Crystal	Space group	System	Functional	Remark	Result
CeCuOTe	P4/nmm	(100) surface, film 4.0 angstroms in thickness	HSEsol	-	net magnetization 0.25 Bohr magnetons per atom
Ba-Sr-Ga-Al compound BaSr2Ga2Al3	P6_3/mmc	Hg on the Ga site (Hg_Ga), 1/8 substitution	DFT (PBEsol)	-	density of states within about 0.4 eV of the Fermi energy 0.466 states/eV per atom
Hg3Zn2Te5	R3m	(11-20) surface, 9.0 Å film	N12	doubtful: it includes the strain energy of another functional's geometry	surface energy per unit area 0.09 J/m²
Heusler NbRu2Al	-	Mo on the Ru site (Mo_Ru), 1/16 substitution	DFT (PBEsol)	-	ΔE_sub 1.66 eV
HgSbP	P3m1	-	hybrid DFT (HSE06)	-	computed bandgap 0.00 eV
SrYCuS3	Cmcm	Sc substituting for Y, 1 in 6	hybrid DFT (HSE06)	-	computed largest gap near EF 2.177 eV; computed highest occupied to lowest unoccupied eigenvalue gap 2.177 eV
strontium palladium manganese germanide SrPdMnGe2	I-4m2	neutral Pd-site vacancy (V_Pd), 25-site supercell, all Δμ = 0 relative to the elemental phases	DFT (PBEsol)	-	formation enthalpy 1.86 eV
SnSi8C	R3m	(11-20) surface, film 3.8 angstroms in thickness	DFT (r2SCAN)	doubtful: it includes the strain energy of another functional's geometry	surface energy per unit area 0.73 J/m²
Ir2NiCu2Al3	Cmm2	-	DFT-LDA	-	density of states within about 0.4 eV of the Fermi energy 0.533 states/eV per atom
Mg-Au compound Mg5Au3	I4/mcm	(100) surface, film 10.6 angstroms in thickness	TASK	-	density of states within about 0.2 eV of the Fermi energy 0.349 states/eV per atom
scandium aluminum nitride Sc4Al3N7	Cm	neutral Sc-site vacancy (V_Sc) (site 1 of 4), 42-site supercell, all Δμ = 0 relative to the elemental phases	DFT (r2SCAN)	-	formation enthalpy 9.42 eV
chromium gallium hafnium selenide Cr3GaHfSe8	R3m	neutral F in an interstitial position (F_i), 26-site supercell, all Δμ = 0 relative to the elemental phases	DFT (PBEsol)	-	formation enthalpy -1.21 eV
Ti-Ni-Zn compound Ti4NiZn	P4/mmm	(110) surface, film 8.4 angstroms in thickness	hybrid DFT (HSE06)	-	computed bandgap 0.00 eV
Cd2HgSeTe2	Cm	(010) surface, film 6.8 angstroms in thickness	DFT (PBEsol)	-	electron affinity 4.01 eV
strontium copper oxide Sr3Cu2O7	I4/mmm	Ba on the Sr site (Ba_Sr) (9-fold site), 1/12 substitution	rev-vdW-DF2	doubtful: it includes the strain energy of another functional's geometry	ΔE_sub 0.49 eV
CaGe2O5	Pbam	Mn on the Ca site (Mn_Ca), 1/4 substitution	DFT (r2SCAN)	-	ΔE_sub 3.61 eV
Ti-Pd-Bi compound Ti6PdBi	Pm-3	Sb on the Bi site (Sb_Bi), 1/4 substitution	DFT (r2SCAN)	-	ΔE_sub -1.15 eV
CmCdO2	P4/mmm	-	DFT (PBEsol)	doubtful: the cell and its end members may not have kept one structure	ΔH_mix referenced to CmO (Fm-3m) and CdO (Fm-3m) 6.704 meV per atom
Mg-La-Pd-In compound MgLaPd4In2	R-3m	(11-20) surface, film 6.8 angstroms in thickness	DFT (r2SCAN)	-	surface energy per unit area 1.10 J/m²
barium strontium aluminum sulfide BaSrAl4S8	C222	-	PET-MAD-S 1.6 (machine-learned potential)	-	transverse acoustic velocity vT in polycrystalline form 2.835 km/s; Debye temperature from elastic wave velocities 321.5 K
CsP2H3O6	P-1	neutral O-site vacancy (V_O) (site 2 of 6), 24-site supercell, all Δμ = 0 relative to the elemental phases	DFT (r2SCAN)	-	formation enthalpy 3.60 eV
ruthenium tungsten oxide RuWO5	Pmma	neutral O-site vacancy (V_O) (next to 2 Ru and 1 W), 28-site supercell	DFT (PBEsol)	-	density of states within about 0.4 eV of the Fermi energy 0.287 states/eV per atom
Ag2SiSe3	Cmc21	-	revTPSS	-	computed bandgap 0.74 eV
RhNi4	I4/mmm	-	DFT (PBEsol)	without LO-TO splitting	highest phonon wavenumber at q = 0 (without LO–TO splitting) 285 cm^-1
Mg-La-Zn-In compound MgLaZnIn2	I-4m2	(100) surface, film 6.7 angstroms in thickness	DFT (PBEsol)	-	density of states within about 0.2 eV of the Fermi energy 0.695 states/eV per atom
Pt7Cu	Fm-3m	Au substituting for Pt (next to 12 Pt), 1 in 28	BEEF-vdW	-	density of states within about 0.4 eV of the Fermi energy 1.239 states/eV per atom
BiIn3Se6	P21/m	(010) surface, 6.2 Å film	DFT (PBEsol)	-	computed bandgap 0.51 eV
Cd3Zn5S5Se3	Cm	Br substituting for Se (next to 2 Cd and 2 Zn), 1 in 6	PET-OMat-S (machine-learned potential)	-	ΔE_sub 0.41 eV
ThTlTe2Br	P2_1/m	-	PET-OMat-S (machine-learned potential)	-	bulk modulus B0 15 GPa
Mg4IrPtSi2	P-6m2	(11-20) surface, 4.2 Å film	DFT-LDA	-	workfunction 3.81 eV
Ca-Y-Ag compound CaY2Ag6	P6/mmm	neutral H in an interstitial position (H_i), 27-site supercell	r2SCAN+D3(BJ)-ATM	-	density of states within about 0.4 eV of the Fermi energy 0.523 states/eV per atom
Ti-Rh compound TiRh3	Pm-3m	Sr on the Rh site (Sr_Rh), 1/24 substitution	hybrid DFT (HSE06)	-	density of states within about 0.4 eV of the Fermi energy 0.533 states/eV per atom